r2SCAN meta-GGA gives the neutral tungsten vacancy (site 3 of 6) in TaNbW$_{14}$ in Cmmm (32-atom cell) a mean outward shift of the defect site's first shell of neighbours of -0.038 Å and a largest shift of a host atom of 0.058 Å. r2SCAN+rVV10 predicts that gallium substituting for hafnium in Hf$_{2}$Si in I4/mcm (1 in 16) (remark: doubtful: it includes the strain energy of another functional's geometry) has a substitution energy of 1.89 eV. DFT (PBEsol) gives RuPd2NiGe2 in P42/nmc an elastic constant C33 of 302.5 GPa, an elastic constant C44 of 32.20 GPa, a Poisson's ratio (Hill average) of 0.395, a longitudinal speed of sound in a polycrystal of 4.886 km/s, a transverse speed of sound in a polycrystal of 2.035 km/s and an elastic Debye temperature of 283.5 K. HSE06 hybrid DFT predicts that the (100) YCoRuGe$_{2}$ surface in I-4m2 (4.0 Å film) has a calculated band gap of 0.00 eV. r2SCAN meta-GGA gives the (10-10) Ta$_{2}$NbP$_{3}$ surface in R32 (8.2 Å film) a surface energy of 2.62 J/m2. r2SCAN meta-GGA gives silver substituting for cadmium in Pb$_{4}$CdS$_{5}$ in I4 (1 in 4) a lattice constant a of 9.244 Å, a lattice constant c of 5.925 Å, a mean distance from the doped site to its 5 nearest neighbours of 2.852 Å and a change in volume per atom of -1.161 %. HSE06 hybrid DFT predicts that indium substituting for mercury (9-fold site) in Ca$_{5}$Hg$_{3}$ in Fmmm (1 in 12) has a density of states within about 0.4 eV of the Fermi level of 0.684 states/eV per atom. r2SCAN meta-GGA predicts that substitutional ruthenium in hexagonal-diamond Ge (1 in 48) has a substitution energy of 1.13 eV. HSE06 hybrid DFT gives FeTi$_{2}$Si$_{2}$ in P4/mbm (remark: doubtful: it includes the strain energy of another functional's geometry) an energy of formation of -0.67 eV/atom. mBEEF gives tin substituting for indium (site 6 of 6) in IrIn$_{6}$Se$_{2}$S in P1 (16.7% Sn) a density of states within about 0.4 eV of the Fermi level of 0.149 states/eV per atom. r2SCAN meta-GGA predicts that zirconium substituting for scandium in Lu$_{2}$ScAlO$_{6}$ in C2/m (1 in 4) has a substitution energy of 2.48 eV. HSE06 hybrid DFT gives KOsF6 in R-3m an onset of strong absorption (10 per μm) of 5.930 eV, a reflectance at 589 nm of 5.284 %, a refractive index at 589 nm of 1.597, an extinction coefficient at 589 nm of 0.000, a refractive index at 193 nm of 2.403 and an extinction coefficient at 193 nm of 0.758. PET-MAD-S 1.6 (machine-learned potential) predicts that Ti$_{4}$In$_{9}$Hg in Pm (far pair) has an interaction energy of the pair (negative for attraction) of 0.067 eV. HISS predicts that the (11-20) CoRhF$_{6}$ surface in R-3 (12.4 Å film) has a largest spin moment on one atom of 3.380 μB. r2SCAN meta-GGA gives MnBeSe2 in P-4m2 a density of 4.353 g/cm³, a mean distance to the nearest neighbour of 2.342 Å, a mean distance from Be to its 4 nearest neighbours of 2.281 Å and a mean distance from Mn to its 4 nearest neighbours of 2.524 Å. r2SCAN meta-GGA gives silicon substituting for carbon in Hf$_{3}$Zr$_{2}$CN$_{4}$ in I4mm (1 in 5) a lattice constant a of 3.256 Å, a lattice constant c of 23.06 Å, a mean distance from the doped site to its 6 nearest neighbours of 2.442 Å and a change in volume per atom of 2.037 %.